| Formula | Case | Method | min. d(C–Mo), adsorbate C to surface Mo [Å] |
|---|---|---|---|
| CH2 on clean Mo(110) | 0.89 intact molecules per nm² | vdW-DF2 | 2.24 |